DFT results

formula	space group	case	method	result
MgZn5Se4Te2	P3m1	-	PET-OMat-S (machine-learned potential)	formation energy -0.69 eV per atom
Cu3MoAs2	P-4m2	-	PET-OMat-S (machine-learned potential)	elastic stiffness coefficient c44 25.89 GPa; Poisson's ratio (Voigt–Reuss–Hill average) 0.366; polycrystalline longitudinal sound velocity 4.643 km/s; transverse sound velocity v_t of the polycrystalline aggregate 2.137 km/s; Debye temperature from elastic constants 291.0 K
MgGa2SiN4	I-42m	-	HISS	computed electronic band gap 5.13 eV
Mn2CoAl	F-43m	ε_[001] = -1%, uniaxial	MACE-MPA-0 (machine-learned potential)	V/N 11.7 Å³ per atom
CdSiF6	R-3	-	SG4	conduction-band effective mass 0.61 m_0
W2VSi2C5	P3m1	-	r2SCAN meta-GGA	density of states within about 0.2 eV of the Fermi energy 0.309 states/eV per atom
MgCd2ZnTe4	Amm2	-	HSE06 hybrid DFT	computed minimum direct band gap 1.901 eV
HfAuAl	F-43m	-	OFR2	conduction-band effective mass 0.39 m_0